Simulation summary

compound & system & method & calculated gap of the thin slab with its surface states (before the step) [eV] & calculated gap of the thin slab with its surface states (after the step, with any gaseous product gone) [eV] \\
\hline
hydroxylated α-cristobalite SiO2(101) (single silanols, 4.9 OH/nm²) & reaction O-SiH2(NHtBu)* + HCOOH → O-SiH2(O2CH)* + tBuNH2 (co-reactant's ligand exchange; following O-H* + SiH2(NHtBu)2 → O-SiH2(NHtBu)* + tBuNH2; the grafted Si is bonded to one O of the surface), computational cell spanning 1.63 nm^2 & r2SCAN+rVV10 & 5.27 & 5.88 \\